Task: estimate the ωB97X-D3(BJ) result for gaseous NbF5(PMe3) (name: pentafluoro(trimethylphosphine)niobium).
Answer: min. Nb-F distance (centre to ligand) 1.861 Å, longest centre–ligand distance r_max(Nb–F) 1.878 Å, r(Nb-P) 2.663 Å, smallest ∠(F–Nb–F) 88 °, maximum F–Nb–F valence angle 163 ° and smallest ∠(F–Nb–P) 79 °